Calculated properties

Ba₂NiCu (Amm2, No. 38) | DFT-PBEsol | theoretical band gap: 0.00 eV